Simulation summary

Q: What does PET-OMat-S+D3(BJ) (machine-learned potential) give for an atomically thin sheet of Sn₂S₃Se (Pm, No. 6) (layer number N = 1)?
A: The formation energy is -0.42 eV per atom.